Relaxed structures from a DFT study of the aqueous cleavage of the Si-N bond of Si(OH)2F-NHSiH3 (a cluster model of silicon nitride) by water (helped by NH3); 3 further explicit waters

They can include metastable forms and fragments. Learned potentials proposed many of the starting structures.

The reactants' complex (1 F, 17 H, 2 N, 6 O and 2 Si atoms, singlet), relaxed in B3LYP-D4 in a continuum of water:
28
pbc="F F F"
O 0.373 0.48 -2.89
Si -0.183 -0.451 -1.657
O 0.447 -0.16 -0.228
F 0.22 -1.981 -2.097
N -1.893 -0.353 -1.647
Si -2.959 -0.109 -0.306
O 3.1 0.65 -2.888
N 0.109 -1.604 1.992
O -0.03 1.995 1.249
O 3.081 0.2 -0.19
O -0.908 0.631 3.447
H 1.358 0.569 -2.968
H 0.268 -1.1 1.059
H -2.354 -0.413 -2.557
H -2.6 -0.994 0.83
H -2.946 1.288 0.207
H -4.338 -0.423 -0.756
H 3.431 1.543 -3.067
H 3.219 0.518 -1.912
H -0.547 -2.381 1.866
H 0.992 -1.968 2.362
H -0.296 -0.909 2.657
H -0.726 2.513 0.818
H 0.134 1.219 0.638
H 2.094 0.031 -0.161
H 3.492 -0.644 0.048
H -0.661 1.205 2.676
H -1.876 0.65 3.475

The products' complex (1 F, 17 H, 2 N, 6 O and 2 Si atoms, singlet), relaxed in B3LYP-D4 in a continuum of water:
28
pbc="F F F"
O -0.536 -1.487 -2.248
Si -1.322 -1.636 -0.822
O -2.724 -0.763 -0.826
F -1.783 -3.2 -0.837
N 1.141 0.694 -2.276
Si 0.237 2.161 -2.008
O 1.734 1.913 1.452
N -0.906 0.939 1.9
O -0.377 -2.855 2.652
O 2.053 -0.571 0.38
O -0.493 -1.296 0.48
H 0.074 -0.692 -2.329
H -3.259 -0.771 -1.633
H 1.727 0.382 -1.494
H -0.538 2.435 -3.242
H -0.685 1.926 -0.874
H 1.07 3.354 -1.699
H 1.967 1.018 1.093
H 2.296 2.028 2.232
H -1.638 1.533 1.499
H -0.819 0.032 1.338
H 1.706 0.677 -3.128
H -1.038 -3.555 2.548
H -0.452 -2.309 1.822
H 1.109 -0.91 0.418
H 2.585 -1.212 0.873
H 0.012 1.432 1.85
H -1.139 0.733 2.876

An intermediate (1 F, 17 H, 2 N, 6 O and 2 Si atoms, singlet), relaxed in B3LYP-D4 in a continuum of water:
28
pbc="F F F"
O -0.478 2.632 0.337
Si -0.572 1.046 0.933
O -0.599 0.431 -0.719
F -0.449 1.67 2.563
N -2.074 0.27 1.314
Si -2.988 -0.744 0.264
O 1.669 2.945 -1.46
N 0.403 -1.883 -1.669
O 0.906 -2.568 1.035
O 2.744 0.388 -0.84
O 0.891 0.196 1.184
H -0.455 3.302 1.035
H -0.957 1.047 -1.372
H -0.288 -2.436 -2.184
H -4.18 -1.199 1.034
H -2.269 -1.966 -0.185
H -3.491 -0.057 -0.955
H 0.898 2.898 -0.853
H 2.121 2.086 -1.318
H -2.425 0.376 2.264
H 1.235 -1.749 -2.251
H -0.005 -0.944 -1.387
H 1.788 -2.868 1.3
H 0.665 -2.368 -0.785
H 3.617 0.442 -0.425
H 2.112 0.277 -0.089
H 1.265 0.366 2.061
H 0.917 -1.59 1.167

An intermediate (1 F, 17 H, 2 N, 6 O and 2 Si atoms, singlet), relaxed in B3LYP-D4 in a continuum of water:
28
pbc="F F F"
O -0.626 0.262 1.217
Si 0.378 -0.692 0.246
O -0.405 -1.68 -0.876
F 0.317 -1.976 1.389
N 2.097 -0.621 0.383
Si 3.1 -1.564 1.424
O 0.426 0.685 -0.983
N 1.468 2.846 -0.158
O -3.206 0.471 0.135
O -1.929 1.236 -2.145
O -3.07 -2.266 -0.426
H -0.815 -0.151 2.073
H -0.457 -1.326 -1.775
H 2.591 0.024 -0.231
H 2.784 -1.381 2.865
H 4.499 -1.11 1.204
H 3.051 -3.023 1.142
H -0.437 0.926 -1.426
H 0.88 1.639 -0.626
H 0.984 3.671 -0.521
H 1.435 2.9 0.863
H 2.45 2.924 -0.434
H -2.34 0.5 0.6
H -3.326 -0.491 -0.036
H -2.07 2.177 -2.327
H -2.516 1.025 -1.372
H -2.097 -2.16 -0.549
H -3.166 -2.846 0.344

An intermediate (1 F, 17 H, 2 N, 6 O and 2 Si atoms, singlet), relaxed in B3LYP-D4 in a continuum of water:
28
pbc="F F F"
O 0.694 2.208 -1.264
Si 0.104 0.653 -1.087
O -1.476 0.406 -0.678
F -0.145 0.459 -2.766
N 0.487 0.901 0.846
Si 2.062 1.647 1.306
O 0.302 -1.674 2.634
N -3.364 -0.059 -2.54
O -2.207 -1.301 1.396
O 2.33 -2.198 0.891
O 1.184 -0.634 -1.033
H 0.724 2.524 -2.179
H -2.15 0.231 -1.421
H -0.276 1.485 1.208
H 3.099 1.222 0.349
H 1.885 3.112 1.32
H 2.396 1.161 2.665
H 1.104 -1.904 2.1
H 0.367 0 1.335
H -3.202 -0.93 -3.052
H -4.296 -0.131 -2.127
H -3.411 0.685 -3.241
H -1.36 -1.447 1.865
H 0.633 -1.219 3.422
H 3.195 -1.818 1.111
H 1.97 -1.625 0.171
H 1.318 -1.064 -1.891
H -1.969 -0.691 0.661
